Computed values

- orthorhombic Sn2AgY5 (001) surface (space group Cmcm, no. 63): r²SCAN surface energy γ 1.0 J/m²
- hexagonal Sn2Pt6P (11-21) surface (space group P-62m, no. 189): r²SCAN (remark: perhaps lowered by a distortion) surface energy γ 0.8 J/m²